Calculated properties

| formula | space group | case | theory | remark | result |
|---|---|---|---|---|---|
| Mg$_3$CdZn$_2$Te$_6$ (magnesium cadmium zinc telluride) | P3m1 | - | PBE | - | reciprocal of the direction-averaged inverse hole effective mass 0.345 m0 |
| scheelite hafnium germanate | - | -3% biaxial strain in the (001) plane | PBEsol | - | reciprocal of the direction-averaged inverse hole effective mass 1.374 m0; average in-plane stress (tensile positive) -16.16 GPa |
| Sc$_5$InN$_6$ (scandium indium nitride) | Cmmm | - | AM05 | doubtful: the gap is so narrow that the bands may be inverted | reciprocal of the direction-averaged inverse hole effective mass 0.328 m0 |
| Sr$_2$ZrSnO$_6$ (strontium zirconium tin oxide) | Amm2 | - | PBEsol | doubtful | reciprocal of the direction-averaged inverse hole effective mass 1.402 m0 |